compound & system & method & remark & ΔE_diss(0 K) [eV] \\
\hline
gas-phase dissociation In(NH2)(NHtBu)2⁺ → In(NHtBu)2⁺ + NH2 & - & ωB97M-V//ωB97X-D3(BJ) & not checked against measurements & 1.70 \\
the gas-phase dissociation CoCp(CO)(CNMe)⁺ → CoCp(CNMe)⁺ + CO & CNMe: methyl isocyanide & ωB97M-V//ωB97X-D3(BJ) & not checked against measurements; far from the other functionals; the double hybrid and the other functionals disagree & 1.18 \\
the gas-phase dissociation Te(SMe)2⁺ → Te(SMe) + SMe⁺ (rearranged) & - & ωB97M-V//ωB97X-D3(BJ) & not checked against measurements & 2.04 \\
gas-phase dissociation La(NH2)(OiPr)2⁻ → La(NH2)(OiPr)⁻ + OiPr & - & ωB97M-V//ωB97X-D3(BJ) & not checked against measurements & 4.49 \\
gas-phase dissociation NbCl4(OSiMe3)⁺ → NbCl4 + OSiMe3⁺ (rearranged) & - & ωB97M-V//ωB97X-D3(BJ) & not checked against measurements & 0.44 \\
Cr(C2H4)(CO)4⁻(g) → Cr(C2H4)(CO)3⁻(g) + CO(g) & - & ωB97M-V//ωB97X-D3(BJ) & not checked against measurements; the double hybrid and the other functionals disagree & 1.42 \\
gas-phase reaction InF3(CO)⁻ (weakly bound complex) → InF3⁻ + CO & - & ωB97M-V//ωB97X-D3(BJ) & not checked against measurements & 0.13 \\
the gas-phase dissociation SbCl2(OSiMe3)⁻ → SbCl2⁻ + OSiMe3 & - & ωB97M-V//ωB97X-D3(BJ) & not checked against measurements; a ground state's spin is unsure & 3.55 \\
gas-phase dissociation ScH(OiPr)2⁺ (rearranged) → Sc(OiPr)2 + H⁺ & - & ωB97M-V//ωB97X-D3(BJ) & not checked against measurements & 9.27 \\
the gas-phase dissociation SbCl3(PMe3)⁺ (in loosely held pieces) → SbCl2(PMe3)⁺ + Cl & - & ωB97M-V//ωB97X-D3(BJ) & not checked against measurements & 1.41 \\
removal of a neutral NiPr2 fragment from WCl5(NiPr2)⁺ in vacuum to leave WCl5⁺ & - & ωB97M-V//ωB97X-D3(BJ) & not checked against measurements; the ion is at best metastable & 1.98 \\
gas-phase dissociation Pd(NH2)(acac)⁻ → Pd(acac) + NH2⁻ & acac: acetylacetonato & ωB97M-V//ωB97X-D3(BJ) & not checked against measurements & 3.02 \\
gas-phase dissociation MnCp(C2Me2)(CO)⁻ → Mn(C2Me2)(CO) + Cp⁻ & C2Me2: 2-butyne & ωB97M-V//ωB97X-D3(BJ) & not checked against measurements; a ground state's spin is unsure; spin-contaminated & 2.22 \\
gas-phase dissociation TeMe(NEt2)⁻ (in loosely held pieces) → TeMe⁻ + NEt2 & - & ωB97M-V//ωB97X-D3(BJ) & not checked against measurements & 0.40 \\
gas-phase dissociation MgCp(CF3)⁺ → MgCp⁺ + CF3 & - & ωB97M-V//ωB97X-D3(BJ) & not checked against measurements & 0.66 \\
gas-phase dissociation InCl2(hmds)⁻ → InCl(hmds) + Cl⁻ & hmds: bis(trimethylsilyl)amido & ωB97M-V//ωB97X-D3(BJ) & not checked against measurements & 2.31 \\
gas-phase dissociation Fe(cod)⁻ → Fe⁻ + cod & cod: 1,5-cyclooctadiene & ωB97M-V//ωB97X-D3(BJ) & not checked against measurements; a ground state's spin is unsure; spin-contaminated; more diffuse functions might bind the anion more & 0.62 \\
the gas-phase dissociation Sn(OH)(dmap)⁺ → Sn(OH) + dmap⁺ (rearranged) & dmap: 1-dimethylamino-2-propoxo & ωB97M-V//ωB97X-D3(BJ) & not checked against measurements & 0.64 \\
the gas-phase dissociation ScCl3(py)⁺ → ScCl3 + pyridine⁺ & py: pyridine & ωB97M-V//ωB97X-D3(BJ) & not checked against measurements & 1.09 \\
gas-phase dissociation Te(tBu)Cl⁻ → Te(tBu)⁻ + Cl & - & ωB97M-V//ωB97X-D3(BJ) & not checked against measurements & 2.45 \\
gas-phase dissociation MgCpCl⁺ → MgCp⁺ + Cl & - & ωB97M-V//ωB97X-D3(BJ) & not checked against measurements & 2.61 \\
the gas-phase dissociation Ti(NMe2)3(SMe)⁺ → Ti(NMe2)2(SMe)⁺ (rearranged) + NMe2 & - & ωB97M-V//ωB97X-D3(BJ) & not checked against measurements & 2.31 \\
gas-phase dissociation ScCl2(OSiMe3)⁺ → ScCl2⁺ + OSiMe3 & - & ωB97M-V//ωB97X-D3(BJ) & not checked against measurements & 3.57 \\
the gas-phase dissociation Ti(OMe)3(OSiMe3)⁻ → Ti(OMe)2(OSiMe3)⁻ + OCH3 & - & ωB97M-V//ωB97X-D3(BJ) & not checked against measurements & 4.23 \\
gas-phase dissociation CrO2(OH)(OtBu)⁺ → CrO2(OtBu)⁺ + OH & - & ωB97M-V//ωB97X-D3(BJ) & not checked against measurements; the double hybrid and the other functionals disagree; the ion is at best metastable & 3.12 \\
gas-phase dissociation Sc(NEtMe)2(OH)⁻ → Sc(NEtMe)(OH) + NEtMe⁻ & - & ωB97M-V//ωB97X-D3(BJ) & not checked against measurements & 3.30 \\
gas-phase dissociation ScCl2(NEt2)⁻ → ScCl2 + NEt2⁻ & - & ωB97M-V//ωB97X-D3(BJ) & not checked against measurements; unsure, as CCSD(T) disagrees & 4.27 \\
gas-phase dissociation Ti(NHtBu)(OMe)3⁺ → Ti(OMe)3 + NHtBu⁺ (rearranged) & - & ωB97M-V//ωB97X-D3(BJ) & not checked against measurements & 0.69 \\
the gas-phase dissociation Hf(SiH3)(NMe2)3⁻ → Hf(SiH3)(NMe2)2⁻ + NMe2 & - & ωB97M-V//ωB97X-D3(BJ) & not checked against measurements; a ground state's spin is unsure; spin-contaminated; the ion is at best metastable; a dipole-bound anion wouldn't show in this basis & 3.84 \\
gas-phase dissociation CoCl2(thf)⁺ → CoCl2 + THF⁺ & thf: tetrahydrofuran & ωB97M-V//ωB97X-D3(BJ) & not checked against measurements & 1.23 \\
gas-phase dissociation Hf(NMe2)3(O2CH)⁺ → Hf(NMe2)3 + O2CH⁺ (rearranged) & - & ωB97M-V//ωB97X-D3(BJ) & not checked against measurements & 6.53 \\
gas-phase dissociation Hf(SiH3)(NMe2)3⁺ → Hf(SiH3)(NMe2)2⁺ + NMe2 & - & ωB97M-V//ωB97X-D3(BJ) & not checked against measurements & 2.59 \\